| crystal | space group | case | theory | N(E) within ~0.4 eV of E_F [states/eV per atom] |
|---|---|---|---|---|
| InAlPSb | P3m1 | - | DFT (LDA) | 0.126 |
| W2SnS6 | P3m1 | arsenic at the sulfur position (site 3 of 6), 1 out of 24 | DFT (LDA) | 0.154 |
| SiSn | I-4m2 | - | DFT-PBEsol | 0.149 |
| ordered TaAs0.5P0.5 | Imm2 | zirconium at the tantalum position (next to 2 As and 4 P), 1 out of 18 | DFT-PBE | 0.229 |
| Ga2AsBi | R3m | tellurium at the arsenic position, 1 out of 13 | DFT (LDA) | 0.130 |
| NbW2MoSe8 | P-6m2 | neutral molybdenum-on-tungsten antisite, 36 atoms per supercell | rev-vdW-DF2 | 0.254 |
| dipalladium silicide (Pd2Si) | P-62m | - | WC | 0.224 |
| Ta2W2CN3 | Cmm2 | - | DFT-r2SCAN | 0.236 |